Computed values

Bi3GaSe6 (space group P-3m1) was studied in r²SCAN+rVV10, where its ΔH_f equals -0.41 eV atom⁻¹.
MgGe2O5 (space group P-1) (no spin) was studied in r²SCAN+U, where its ΔH_f equals -2.21 eV atom⁻¹.
palmierite-type Nb2Ba3O8 (space group No. 166) was studied in DFT (r2SCAN), where its ΔH_f equals -3.17 eV atom⁻¹.
Be2CdO3 (space group No. 113) was studied in DFT (r2SCAN), where its ΔH_f equals -2.35 eV atom⁻¹.
Mo4B (space group No. 59) was studied in DFT (r2SCAN), where its ΔH_f equals -0.20 eV atom⁻¹.
Within r²SCAN+rVV10, Sc2SbTe3 (space group No. 156) is found to have a ΔH_f of -1.07 eV atom⁻¹.
Within DFT (r2SCAN), V5Rh3 (space group P-4m2) is found to have a ΔH_f of -0.37 eV atom⁻¹.
Within DFT (r2SCAN), AuTi2Mg (space group No. 47) is found to have a ΔH_f of -0.33 eV atom⁻¹.
Within r²SCAN+rVV10, ScMgSbO5 (space group No. 9) is found to have a ΔH_f of -2.72 eV atom⁻¹.
Fe2Ga3Al5 (space group Cm) was studied in DFT (r2SCAN), where its ΔH_f equals -0.12 eV atom⁻¹.
CrY (space group No. 129) was studied in DFT (r2SCAN), where its ΔH_f equals 0.23 eV atom⁻¹.
Ti2MnNiN4 (space group No. 156) was studied in DFT (r2SCAN), where its ΔH_f equals -1.01 eV atom⁻¹.
Within DFT (r2SCAN), Ti2GeO2 (space group No. 12) is found to have a ΔH_f of -2.21 eV atom⁻¹.
Within r²SCAN+rVV10, Ba3Ti3O6(BO3)2 (space group P31m) (no spin) is found to have a ΔH_f of -3.28 eV atom⁻¹.
Within r²SCAN+rVV10, MgSe (space group P63/mmc) (no spin) is found to have a ΔH_f of -1.41 eV atom⁻¹. In the lab, MgSe (phase not stated) shows a formation enthalpy of -272.9 kJ/mol, or -1.414 eV/atom.
CaCl2F8 (space group No. 124) was studied in r²SCAN+rVV10, where its ΔH_f equals -1.66 eV atom⁻¹.